Relaxed structures from a DFT study of an adlayer of OH on Al-terminated D023-ZrAl3(110)

They can include metastable forms and reference structures, such as a clean host or a free molecule. Learned potentials proposed many of the starting structures, and made any amorphous part.

A slab (Al66H15O15Zr18), relaxed in rev-vdW-DF2 with the first 48 atoms held:
114
Lattice="12.1265 0 0 -0.2084 12.1247 0 0 0 25" pbc="T T F"
Al 6.063 0 6
Al 0.993 1.01 6
Al 8.05 2.021 6
Al 2.979 3.031 6
Al 10.036 4.042 6
Al 4.966 5.052 6
Al -0.104 6.062 6
Al 6.952 7.073 6
Al 1.882 8.083 6
Al 8.938 9.094 6
Al 3.869 10.104 6
Al 10.925 11.114 6
Al 3.529 0.505 7.417
Zr 10.662 1.439 7.417
Zr 5.437 2.602 7.417
Al 0.444 3.537 7.417
Al 7.502 4.546 7.417
Zr 2.508 5.481 7.417
Zr 9.41 6.644 7.417
Al 4.416 7.579 7.417
Al 11.474 8.588 7.417
Zr 6.481 9.523 7.417
Zr 1.256 10.685 7.417
Al 8.389 11.62 7.417
Al 6.063 0 8.834
Al 0.993 1.01 8.834
Al 8.05 2.021 8.834
Al 2.979 3.031 8.834
Al 10.036 4.042 8.834
Al 4.966 5.052 8.834
Al -0.104 6.062 8.834
Al 6.952 7.073 8.834
Al 1.882 8.083 8.834
Al 8.938 9.094 8.834
Al 3.869 10.104 8.834
Al 10.925 11.114 8.834
Zr 3.451 0.581 10.25
Al 10.584 1.516 10.25
Al 5.515 2.525 10.25
Zr 0.522 3.46 10.25
Zr 7.423 4.623 10.25
Al 2.43 5.558 10.25
Al 9.488 6.567 10.25
Zr 4.495 7.502 10.25
Zr 11.396 8.665 10.25
Al 6.403 9.599 10.25
Al 1.334 10.608 10.25
Zr 8.467 11.543 10.25
Al 6.065 0.009 11.626
Al 10.035 4.047 11.643
Al 1.855 8.078 11.637
Al 3.852 10.101 11.624
Al 8.028 2.014 11.705
Al 4.996 5.048 11.725
Al 6.928 7.094 11.695
Al 8.934 9.15 11.747
Al 10.935 11.141 11.681
Al 1.019 1.043 11.798
Al 2.991 2.999 11.764
Al 12.009 6.052 11.757
Zr 10.627 1.503 13.049
Zr 2.522 5.471 12.961
Zr 9.369 6.704 13.048
Zr 6.447 9.545 13.042
Al 3.631 0.423 13.114
Zr 5.473 2.604 13.107
Al 11.42 8.675 13.146
Zr 1.221 10.691 13.114
Al 8.355 11.659 13.067
Al 0.468 3.543 13.173
Al 7.488 4.579 13.174
Al 4.428 7.572 13.269
Al 1.845 8.095 14.315
Al 3.745 10.015 14.295
Al 6.297 0.165 14.423
Al 10.212 4.271 14.398
Al 10.744 11.194 14.472
Al 4.777 5.14 14.571
Al 7.009 7.05 14.667
Al 0.31 1.314 15.219
Al 7.565 2.509 15.173
O 9.438 2.707 15.151
Al 2.496 3.661 15.195
Al 11.304 6.661 15.197
O 5.368 10.651 15.16
H 2.713 1.26 15.308
Al 9.251 8.478 15.281
O 0.361 11.54 15.345
O 4.394 3.508 15.469
O 0.957 7.037 15.61
O 2.038 1.889 15.673
O 6.012 5.883 15.765
O 9.896 10.174 15.826
O 7.417 0.738 15.883
H 10.066 2.34 15.871
O 11.135 4.956 15.927
H 5.811 10.166 15.886
H 8.241 0.212 15.965
H 1.433 6.257 16.013
H 0.891 10.99 15.965
O 7.546 8.339 16.081
H 5.016 3.208 16.178
H 11.995 4.564 16.245
H 6.512 5.124 16.2
O 11.438 1.785 16.644
O 6.967 3.478 16.592
O 1.669 4.487 16.593
O 10.404 7.651 16.573
H 10.424 10.06 16.64
H 7.34 8.222 17.03
H 10.031 7.043 17.235
H 11.807 2.308 17.374
H 7.262 3.221 17.482
H 1.928 4.28 17.507

A slab (Al66H18O18Zr18), relaxed in rev-vdW-DF2 with the first 48 atoms held:
120
Lattice="12.1265 0 0 -0.2084 12.1247 0 0 0 25" pbc="T T F"
Al 6.063 0 6
Al 0.993 1.01 6
Al 8.05 2.021 6
Al 2.979 3.031 6
Al 10.036 4.042 6
Al 4.966 5.052 6
Al -0.104 6.062 6
Al 6.952 7.073 6
Al 1.882 8.083 6
Al 8.938 9.094 6
Al 3.869 10.104 6
Al 10.925 11.114 6
Al 3.529 0.505 7.417
Zr 10.662 1.439 7.417
Zr 5.437 2.602 7.417
Al 0.444 3.537 7.417
Al 7.502 4.546 7.417
Zr 2.508 5.481 7.417
Zr 9.41 6.644 7.417
Al 4.416 7.579 7.417
Al 11.474 8.588 7.417
Zr 6.481 9.523 7.417
Zr 1.256 10.685 7.417
Al 8.389 11.62 7.417
Al 6.063 0 8.834
Al 0.993 1.01 8.834
Al 8.05 2.021 8.834
Al 2.979 3.031 8.834
Al 10.036 4.042 8.834
Al 4.966 5.052 8.834
Al -0.104 6.062 8.834
Al 6.952 7.073 8.834
Al 1.882 8.083 8.834
Al 8.938 9.094 8.834
Al 3.869 10.104 8.834
Al 10.925 11.114 8.834
Zr 3.451 0.581 10.25
Al 10.584 1.516 10.25
Al 5.515 2.525 10.25
Zr 0.522 3.46 10.25
Zr 7.423 4.623 10.25
Al 2.43 5.558 10.25
Al 9.488 6.567 10.25
Zr 4.495 7.502 10.25
Zr 11.396 8.665 10.25
Al 6.403 9.599 10.25
Al 1.334 10.608 10.25
Zr 8.467 11.543 10.25
Al 10.038 4.038 11.635
Al 1.871 8.086 11.61
Al 3.869 10.111 11.647
Al 8.014 2.003 11.704
Al 12.009 6.036 11.734
Al 6.95 7.074 11.743
Al 8.923 9.139 11.73
Al 10.928 11.147 11.66
Al 5.837 12.121 11.672
Al 1.004 1.061 11.766
Al 2.992 3.033 11.753
Al 4.984 5.08 11.776
Al 4.294 7.64 13.038
Al 3.565 0.544 13.094
Zr 10.616 1.475 13.055
Zr 5.466 2.643 13.104
Zr 2.486 5.509 13.055
Zr 9.427 6.708 13.069
Al 11.418 8.71 13.119
Zr 6.48 9.473 13.122
Zr 1.208 10.732 13.052
Al 8.299 11.645 13.091
Al 0.465 3.506 13.155
Al 7.527 4.589 13.178
Al 1.872 8.291 14.312
Al 10.189 4.207 14.384
Al 3.702 10.22 14.448
Al 6.195 0.218 14.488
Al 10.73 11.152 14.475
Al 11.586 6.422 14.94
O 1.31 6.653 15.041
O 9.452 2.65 15.145
Al 7.467 7.028 15.103
Al 0.324 1.253 15.209
Al 7.568 2.508 15.158
Al 2.506 3.534 15.199
Al 4.498 5.574 15.169
O 6.385 8.559 15.244
H 2.723 1.109 15.289
O 0.371 11.488 15.318
H 5.461 8.273 15.398
Al 9.77 8.312 15.452
O 5.034 11.038 15.505
O 4.349 3.717 15.632
O 2.077 1.761 15.668
O 2.924 8.999 15.716
O 11.242 4.838 15.823
O 6.245 5.836 15.781
H 1.817 6.326 15.834
H 8.246 0.218 15.877
O 7.429 0.76 15.876
H 10.078 2.273 15.862
O 10.01 10.112 15.907
H 5.633 10.399 15.952
H 0.863 10.943 15.97
H -0.045 4.412 16.194
H 6.641 4.969 16.151
H 3.366 8.23 16.195
H 4.965 3.295 16.278
O 11.197 7.573 16.421
O 3.721 6.578 16.498
O 11.442 1.692 16.641
O 7.026 3.485 16.592
O 1.557 4.218 16.599
O 8.442 7.709 16.638
H 10.401 10.29 16.783
H 10.917 7.074 17.21
H 7.905 8.325 17.17
H 11.803 2.264 17.337
H 4.017 6.406 17.408
H 7.411 3.309 17.466
H 1.792 3.918 17.492

A slab (Al66H18O18Zr18), relaxed in rev-vdW-DF2 with the first 48 atoms held:
120
Lattice="12.1265 0 0 -0.2084 12.1247 0 0 0 25" pbc="T T F"
Al 6.063 0 6
Al 0.993 1.01 6
Al 8.05 2.021 6
Al 2.979 3.031 6
Al 10.036 4.042 6
Al 4.966 5.052 6
Al -0.104 6.062 6
Al 6.952 7.073 6
Al 1.882 8.083 6
Al 8.938 9.094 6
Al 3.869 10.104 6
Al 10.925 11.114 6
Al 3.529 0.505 7.417
Zr 10.662 1.439 7.417
Zr 5.437 2.602 7.417
Al 0.444 3.537 7.417
Al 7.502 4.546 7.417
Zr 2.508 5.481 7.417
Zr 9.41 6.644 7.417
Al 4.416 7.579 7.417
Al 11.474 8.588 7.417
Zr 6.481 9.523 7.417
Zr 1.256 10.685 7.417
Al 8.389 11.62 7.417
Al 6.063 0 8.834
Al 0.993 1.01 8.834
Al 8.05 2.021 8.834
Al 2.979 3.031 8.834
Al 10.036 4.042 8.834
Al 4.966 5.052 8.834
Al -0.104 6.062 8.834
Al 6.952 7.073 8.834
Al 1.882 8.083 8.834
Al 8.938 9.094 8.834
Al 3.869 10.104 8.834
Al 10.925 11.114 8.834
Zr 3.451 0.581 10.25
Al 10.584 1.516 10.25
Al 5.515 2.525 10.25
Zr 0.522 3.46 10.25
Zr 7.423 4.623 10.25
Al 2.43 5.558 10.25
Al 9.488 6.567 10.25
Zr 4.495 7.502 10.25
Zr 11.396 8.665 10.25
Al 6.403 9.599 10.25
Al 1.334 10.608 10.25
Zr 8.467 11.543 10.25
Al 10.037 4.038 11.636
Al 1.87 8.086 11.609
Al 3.869 10.111 11.647
Al 8.014 2.003 11.704
Al 12.009 6.036 11.734
Al 6.95 7.074 11.743
Al 8.923 9.138 11.731
Al 10.927 11.147 11.661
Al 5.837 12.122 11.672
Al 1.003 1.061 11.766
Al 2.992 3.033 11.753
Al 4.984 5.081 11.776
Al 4.294 7.639 13.038
Al 3.565 0.544 13.093
Zr 10.615 1.474 13.055
Zr 5.465 2.644 13.104
Zr 2.485 5.508 13.055
Zr 9.428 6.707 13.07
Al 11.418 8.709 13.119
Zr 6.479 9.474 13.122
Zr 1.207 10.732 13.052
Al 8.298 11.646 13.091
Al 0.463 3.505 13.154
Al 7.527 4.59 13.178
Al 1.871 8.294 14.309
Al 10.19 4.207 14.386
Al 3.701 10.221 14.448
Al 6.195 0.22 14.488
Al 10.727 11.148 14.475
Al 11.593 6.42 14.943
O 1.317 6.656 15.041
O 9.45 2.65 15.145
Al 7.465 7.026 15.104
Al 0.322 1.249 15.21
Al 7.565 2.511 15.159
Al 2.502 3.528 15.199
Al 4.494 5.568 15.167
O 6.389 8.561 15.243
H 2.72 1.101 15.283
O 0.368 11.484 15.318
H 5.463 8.281 15.392
Al 9.771 8.306 15.454
O 5.034 11.038 15.505
O 4.347 3.711 15.627
O 2.076 1.753 15.666
O 2.924 8.999 15.716
O 11.246 4.834 15.823
O 6.237 5.839 15.784
H 1.842 6.345 15.83
H 8.244 0.222 15.879
O 7.427 0.763 15.878
H 10.075 2.272 15.862
O 10.009 10.107 15.906
H 5.631 10.404 15.958
H 0.86 10.938 15.969
H -0.041 4.407 16.194
H 6.634 4.973 16.155
H 3.362 8.232 16.199
H 4.963 3.29 16.276
O 11.2 7.569 16.424
O 3.692 6.559 16.493
O 11.439 1.687 16.642
O 7.024 3.489 16.593
O 1.553 4.2 16.604
O 8.442 7.701 16.64
H 10.4 10.286 16.782
H 10.921 7.069 17.212
H 7.906 8.316 17.175
H 11.797 2.26 17.34
H 3.947 6.364 17.411
H 7.407 3.314 17.467
H 1.771 3.864 17.488

A slab (Al66H18O18Zr18), relaxed in rev-vdW-DF2 with the first 48 atoms held:
120
Lattice="12.1265 0 0 -0.2084 12.1247 0 0 0 25" pbc="T T F"
Al 6.063 0 6
Al 0.993 1.01 6
Al 8.05 2.021 6
Al 2.979 3.031 6
Al 10.036 4.042 6
Al 4.966 5.052 6
Al -0.104 6.062 6
Al 6.952 7.073 6
Al 1.882 8.083 6
Al 8.938 9.094 6
Al 3.869 10.104 6
Al 10.925 11.114 6
Al 3.529 0.505 7.417
Zr 10.662 1.439 7.417
Zr 5.437 2.602 7.417
Al 0.444 3.537 7.417
Al 7.502 4.546 7.417
Zr 2.508 5.481 7.417
Zr 9.41 6.644 7.417
Al 4.416 7.579 7.417
Al 11.474 8.588 7.417
Zr 6.481 9.523 7.417
Zr 1.256 10.685 7.417
Al 8.389 11.62 7.417
Al 6.063 0 8.834
Al 0.993 1.01 8.834
Al 8.05 2.021 8.834
Al 2.979 3.031 8.834
Al 10.036 4.042 8.834
Al 4.966 5.052 8.834
Al -0.104 6.062 8.834
Al 6.952 7.073 8.834
Al 1.882 8.083 8.834
Al 8.938 9.094 8.834
Al 3.869 10.104 8.834
Al 10.925 11.114 8.834
Zr 3.451 0.581 10.25
Al 10.584 1.516 10.25
Al 5.515 2.525 10.25
Zr 0.522 3.46 10.25
Zr 7.423 4.623 10.25
Al 2.43 5.558 10.25
Al 9.488 6.567 10.25
Zr 4.495 7.502 10.25
Zr 11.396 8.665 10.25
Al 6.403 9.599 10.25
Al 1.334 10.608 10.25
Zr 8.467 11.543 10.25
Al 6.072 0.031 11.596
Al 3.844 10.138 11.583
Al 8.044 2.032 11.712
Al 10.039 4.05 11.721
Al 4.947 5.056 11.694
Al 11.999 6.037 11.739
Al 6.926 7.076 11.727
Al 1.808 8.096 11.691
Al 8.924 9.131 11.744
Al 10.943 11.124 11.691
Al 1.009 1.032 11.786
Al 2.952 3.018 11.784
Zr 10.623 1.452 13.039
Zr 2.458 5.514 13.04
Zr 9.386 6.698 13.047
Al 3.579 0.517 13.079
Zr 5.464 2.638 13.1
Al 4.147 7.763 13.104
Al 11.418 8.68 13.113
Zr 1.256 10.691 13.12
Al 8.327 11.667 13.073
Al 0.412 3.546 13.228
Al 7.414 4.653 13.156
Zr 6.487 9.474 13.212
Al 3.886 10.278 14.251
Al 6.094 0 14.358
Al 4.88 5.189 14.511
Al 10.799 11.146 14.502
Al 11.735 6.32 14.809
Al 9.491 4.637 15.032
Al 7.492 2.24 15.129
Al 2.659 3.545 15.142
O 1.436 6.606 15.141
Al 0.392 1.263 15.186
O 9.312 2.74 15.212
O 6.567 8.484 15.155
O 4.539 3.465 15.312
Al 2.389 8.259 15.342
O 0.409 11.47 15.316
H 2.816 1.124 15.434
Al 9.765 8.24 15.437
Al 7.463 6.789 15.483
H 5.699 8.593 15.599
O 2.139 1.808 15.651
O 7.303 0.488 15.826
O 11.169 4.834 15.827
H 1.752 5.887 15.819
H 7.862 12.004 15.806
H 9.979 2.359 15.865
O 5.751 6.078 15.879
O 10.057 10.059 15.867
H 0.818 10.711 15.891
H 5.221 3.212 16.022
H 11.693 4.06 16.139
H 5.051 6.725 16.225
O 8.288 5.237 16.3
O 11.205 7.471 16.349
O 1.288 9.235 16.389
O 2.033 4.509 16.541
O 3.738 7.747 16.47
O 11.59 1.971 16.565
O 6.765 3.013 16.631
H 0.482 8.723 16.619
H 7.673 4.553 16.678
O 8.465 7.883 16.757
H 10.358 10.241 16.778
H 7.93 8.68 16.93
H 10.943 6.929 17.117
H 6.791 2.429 17.408
H 2.481 4.528 17.402
H 3.586 8.06 17.378
H 11.927 1.99 17.477

A slab (Al66H18O18Zr18), relaxed in rev-vdW-DF2 with the first 48 atoms held:
120
Lattice="12.1265 0 0 -0.2084 12.1247 0 0 0 25" pbc="T T F"
Al 6.063 0 6
Al 0.993 1.01 6
Al 8.05 2.021 6
Al 2.979 3.031 6
Al 10.036 4.042 6
Al 4.966 5.052 6
Al -0.104 6.062 6
Al 6.952 7.073 6
Al 1.882 8.083 6
Al 8.938 9.094 6
Al 3.869 10.104 6
Al 10.925 11.114 6
Al 3.529 0.505 7.417
Zr 10.662 1.439 7.417
Zr 5.437 2.602 7.417
Al 0.444 3.537 7.417
Al 7.502 4.546 7.417
Zr 2.508 5.481 7.417
Zr 9.41 6.644 7.417
Al 4.416 7.579 7.417
Al 11.474 8.588 7.417
Zr 6.481 9.523 7.417
Zr 1.256 10.685 7.417
Al 8.389 11.62 7.417
Al 6.063 0 8.834
Al 0.993 1.01 8.834
Al 8.05 2.021 8.834
Al 2.979 3.031 8.834
Al 10.036 4.042 8.834
Al 4.966 5.052 8.834
Al -0.104 6.062 8.834
Al 6.952 7.073 8.834
Al 1.882 8.083 8.834
Al 8.938 9.094 8.834
Al 3.869 10.104 8.834
Al 10.925 11.114 8.834
Zr 3.451 0.581 10.25
Al 10.584 1.516 10.25
Al 5.515 2.525 10.25
Zr 0.522 3.46 10.25
Zr 7.423 4.623 10.25
Al 2.43 5.558 10.25
Al 9.488 6.567 10.25
Zr 4.495 7.502 10.25
Zr 11.396 8.665 10.25
Al 6.403 9.599 10.25
Al 1.334 10.608 10.25
Zr 8.467 11.543 10.25
Al 6.048 0.011 11.648
Al 10.039 4.04 11.644
Al 1.87 8.083 11.607
Al 3.853 10.107 11.634
Al 8.015 2.008 11.713
Al 12.011 6.034 11.734
Al 6.954 7.081 11.749
Al 8.924 9.132 11.737
Al 10.929 11.143 11.661
Al 1.002 1.056 11.765
Al 2.99 3.028 11.758
Al 4.984 5.072 11.768
Al 3.608 0.496 13.078
Zr 10.616 1.466 13.055
Zr 5.457 2.649 13.122
Al 0.467 3.502 13.147
Zr 2.491 5.509 13.055
Zr 9.426 6.695 13.082
Al 4.313 7.629 13.052
Al 11.415 8.703 13.122
Zr 6.469 9.507 13.096
Zr 1.206 10.727 13.056
Al 8.297 11.662 13.095
Al 7.526 4.582 13.188
Al 1.908 8.325 14.296
Al 10.21 4.203 14.405
Al 6.177 0.126 14.52
Al 3.811 10.208 14.455
Al 10.714 11.123 14.476
Al 11.63 6.418 14.931
O 1.349 6.688 15.031
H 2.68 1.071 15.118
Al 7.426 7.042 15.12
O 6.497 8.628 15.127
Al 0.306 1.224 15.213
Al 7.568 2.495 15.16
O 9.458 2.656 15.173
Al 2.504 3.486 15.206
Al 4.474 5.544 15.165
O 0.35 11.46 15.325
O 4.381 3.649 15.537
Al 9.769 8.262 15.475
O 2.076 1.706 15.592
O 2.971 8.99 15.716
O 4.963 11.081 15.713
O 11.309 4.832 15.816
O 6.184 5.876 15.831
H 1.919 6.451 15.819
O 7.402 0.762 15.893
H 10.089 2.291 15.891
H 6.138 9.155 15.864
O 9.994 10.071 15.909
H 8.206 0.208 15.956
H 0.843 10.913 15.973
H 4.978 3.256 16.221
H 0.019 4.391 16.185
H 6.597 5.006 16.177
H 3.446 8.254 16.183
O 11.218 7.546 16.432
H 4.593 11.463 16.535
O 7.01 3.496 16.579
O 3.542 6.336 16.556
O 11.497 1.735 16.659
O 1.579 4.017 16.681
O 8.447 7.628 16.665
H 10.376 10.265 16.786
H 1.974 4.789 17.121
H 10.943 7.012 17.199
H 11.943 2.333 17.285
H 3.93 6.292 17.447
H 8.017 8.159 17.362
H 7.383 3.32 17.458

A slab (Al66H21O21Zr18), relaxed in rev-vdW-DF2 with the first 48 atoms held:
126
Lattice="12.1265 0 0 -0.2084 12.1247 0 0 0 25" pbc="T T F"
Al 6.063 0 6
Al 0.993 1.01 6
Al 8.05 2.021 6
Al 2.979 3.031 6
Al 10.036 4.042 6
Al 4.966 5.052 6
Al -0.104 6.062 6
Al 6.952 7.073 6
Al 1.882 8.083 6
Al 8.938 9.094 6
Al 3.869 10.104 6
Al 10.925 11.114 6
Al 3.529 0.505 7.417
Zr 10.662 1.439 7.417
Zr 5.437 2.602 7.417
Al 0.444 3.537 7.417
Al 7.502 4.546 7.417
Zr 2.508 5.481 7.417
Zr 9.41 6.644 7.417
Al 4.416 7.579 7.417
Al 11.474 8.588 7.417
Zr 6.481 9.523 7.417
Zr 1.256 10.685 7.417
Al 8.389 11.62 7.417
Al 6.063 0 8.834
Al 0.993 1.01 8.834
Al 8.05 2.021 8.834
Al 2.979 3.031 8.834
Al 10.036 4.042 8.834
Al 4.966 5.052 8.834
Al -0.104 6.062 8.834
Al 6.952 7.073 8.834
Al 1.882 8.083 8.834
Al 8.938 9.094 8.834
Al 3.869 10.104 8.834
Al 10.925 11.114 8.834
Zr 3.451 0.581 10.25
Al 10.584 1.516 10.25
Al 5.515 2.525 10.25
Zr 0.522 3.46 10.25
Zr 7.423 4.623 10.25
Al 2.43 5.558 10.25
Al 9.488 6.567 10.25
Zr 4.495 7.502 10.25
Zr 11.396 8.665 10.25
Al 6.403 9.599 10.25
Al 1.334 10.608 10.25
Zr 8.467 11.543 10.25
Al 9.998 4.029 11.59
Al 1.845 8.07 11.591
Al 5.817 12.112 11.591
Al 0.989 1.049 11.728
Al 8.067 2.089 11.685
Al 2.973 3.043 11.73
Al 4.962 5.09 11.727
Al -0.086 6.13 11.685
Al 6.945 7.086 11.73
Al 8.934 9.132 11.727
Al 3.886 10.171 11.686
Al 10.918 11.127 11.73
Al 0.169 3.79 12.948
Al 4.146 7.829 12.949
Al 8.116 11.873 12.948
Al 3.502 0.604 13.143
Zr 5.445 2.675 13.092
Al 7.475 4.646 13.143
Zr 9.418 6.716 13.093
Al 11.448 8.686 13.143
Zr 1.264 10.757 13.093
Zr 10.681 1.391 13.288
Zr 2.527 5.432 13.287
Zr 6.5 9.476 13.287
Al 6.074 0.206 14.338
Al 10.045 4.247 14.338
Al 1.893 8.288 14.337
O 0.183 1.972 14.967
O 9.354 2.571 15.016
O 4.153 6.012 14.964
O 1.2 6.613 15.017
O 8.13 10.056 14.964
O 5.173 10.657 15.016
Al 1.401 0.625 15.149
Al 7.444 2.39 15.138
Al 5.372 4.668 15.148
Al 11.416 6.429 15.138
Al 9.347 8.709 15.149
Al 3.264 10.47 15.136
O 10.42 0.055 15.184
Al 3.572 2.788 15.225
H 1.358 3.735 15.208
O 2.264 4.094 15.181
Al 7.542 6.832 15.225
H 5.329 7.793 15.218
O 6.239 8.142 15.185
Al 11.517 10.871 15.226
H 9.305 11.822 15.21
H 12.01 2.549 15.697
H 3.858 6.599 15.69
H 7.831 10.633 15.695
H 9.768 2.158 15.805
H 1.615 6.199 15.804
H 5.588 10.246 15.806
O 7.21 0.551 15.869
O 11.181 4.591 15.869
O 3.035 8.629 15.867
O 2.648 1.534 16.191
O 6.617 5.579 16.191
O 10.593 9.617 16.192
H 3.192 0.757 16.553
O 4.558 3.678 16.589
H 7.162 4.803 16.554
O 8.531 7.72 16.59
H 11.137 8.841 16.554
O 0.379 11.761 16.59
H 6.851 0.609 16.779
O 7.47 3.176 16.785
H 10.822 4.648 16.779
O 11.444 7.214 16.786
H 2.678 8.687 16.778
O 3.289 11.254 16.785
H 0.067 0.106 17.272
H 6.624 3.067 17.256
H 4.038 4.149 17.27
H 10.597 7.106 17.257
H 8.011 8.191 17.271
H 2.443 11.146 17.256

A slab (Al66H21O21Zr18), relaxed in rev-vdW-DF2 with the first 48 atoms held:
126
Lattice="12.1265 0 0 -0.2084 12.1247 0 0 0 25" pbc="T T F"
Al 6.063 0 6
Al 0.993 1.01 6
Al 8.05 2.021 6
Al 2.979 3.031 6
Al 10.036 4.042 6
Al 4.966 5.052 6
Al -0.104 6.062 6
Al 6.952 7.073 6
Al 1.882 8.083 6
Al 8.938 9.094 6
Al 3.869 10.104 6
Al 10.925 11.114 6
Al 3.529 0.505 7.417
Zr 10.662 1.439 7.417
Zr 5.437 2.602 7.417
Al 0.444 3.537 7.417
Al 7.502 4.546 7.417
Zr 2.508 5.481 7.417
Zr 9.41 6.644 7.417
Al 4.416 7.579 7.417
Al 11.474 8.588 7.417
Zr 6.481 9.523 7.417
Zr 1.256 10.685 7.417
Al 8.389 11.62 7.417
Al 6.063 0 8.834
Al 0.993 1.01 8.834
Al 8.05 2.021 8.834
Al 2.979 3.031 8.834
Al 10.036 4.042 8.834
Al 4.966 5.052 8.834
Al -0.104 6.062 8.834
Al 6.952 7.073 8.834
Al 1.882 8.083 8.834
Al 8.938 9.094 8.834
Al 3.869 10.104 8.834
Al 10.925 11.114 8.834
Zr 3.451 0.581 10.25
Al 10.584 1.516 10.25
Al 5.515 2.525 10.25
Zr 0.522 3.46 10.25
Zr 7.423 4.623 10.25
Al 2.43 5.558 10.25
Al 9.488 6.567 10.25
Zr 4.495 7.502 10.25
Zr 11.396 8.665 10.25
Al 6.403 9.599 10.25
Al 1.334 10.608 10.25
Zr 8.467 11.543 10.25
Al 9.99 4 11.593
Al 1.836 8.042 11.593
Al 5.809 12.083 11.593
Al 8.038 1.988 11.749
Al 2.988 3.071 11.655
Al 12.01 6.029 11.749
Al 6.96 7.113 11.655
Al 3.856 10.071 11.749
Al 10.933 11.154 11.655
Al 1.008 1.058 11.769
Al 4.98 5.1 11.77
Al 8.953 9.142 11.769
Al 0.367 3.612 13.014
Al 4.34 7.653 13.014
Al 8.312 11.696 13.014
Al 3.472 0.522 13.109
Zr 5.374 2.628 13.089
Al 7.445 4.563 13.109
Zr 9.347 6.669 13.088
Al 11.418 8.605 13.109
Zr 1.193 10.711 13.089
Zr 10.692 1.448 13.243
Zr 2.538 5.489 13.243
Zr 6.511 9.531 13.243
Al 6.168 0.191 14.266
Al 10.141 4.233 14.266
Al 1.987 8.275 14.266
O 1.77 3.677 14.644
O 5.744 7.719 14.644
O 9.717 11.76 14.645
Al 3.273 2.531 15.046
O 9.302 2.652 15.02
Al 7.246 6.572 15.046
O 1.147 6.695 15.022
Al 11.219 10.613 15.046
O 5.12 10.736 15.022
Al 7.389 2.452 15.124
Al 11.361 6.494 15.124
Al 3.208 10.535 15.124
Al 1.019 0.456 15.184
Al 4.992 4.498 15.184
Al 8.964 8.539 15.183
O 11.738 1.645 15.324
O 3.584 5.686 15.324
O 7.556 9.728 15.324
H 1.222 4.031 15.383
H 5.195 8.072 15.383
H 9.169 12.114 15.384
H 11.979 2.568 15.522
H 3.824 6.61 15.521
H 7.798 10.652 15.519
O 7.394 0.557 15.793
H 9.801 2.316 15.797
O 11.368 4.598 15.791
H 1.645 6.358 15.798
O 3.214 8.639 15.792
H 5.619 10.399 15.798
O 2.273 1.42 16.136
O 6.246 5.461 16.136
O 10.219 9.503 16.136
H 2.844 0.682 16.545
O 4.158 3.385 16.5
H 6.818 4.722 16.543
O 8.131 7.427 16.5
H 10.789 8.764 16.544
O -0.022 11.467 16.5
H 7.085 0.555 16.723
H 11.06 4.597 16.722
H 2.906 8.638 16.723
O 7.313 3.169 16.803
O 11.283 7.21 16.803
O 3.129 11.251 16.803
H 3.633 3.797 17.215
H 7.605 7.838 17.215
H 11.579 11.879 17.215
H 6.503 2.919 17.282
H 10.471 6.96 17.278
H 2.316 11.002 17.278
